DFT results

Crystal & Symmetry & System & Method & Result \\
\hline
Ca$_2$CrNbO$_6$ & C2/m, No. 12 & - & r²SCAN & formation energy -3.09 eV/atom \\
Fe$_8$CoNi & P3m1, No. 156 & - & r²SCAN & formation energy 0.12 eV/atom \\
Hf3TiBi2As2 & P-3m1 & P-3m1 order with 50% unlike pairs & PET-MAD-S 1.6 (machine-learned potential) & transverse speed of sound in a polycrystal 2.296 km/s; elastic Debye temperature 272.5 K \\
Ga3PAsSb & P3m1 & +2% uniaxial strain along [0001], other dimensions held & r²SCAN & energy relative to the unstrained cell 4.093 meV/atom; uniaxial stress, positive in tension 2.794 GPa \\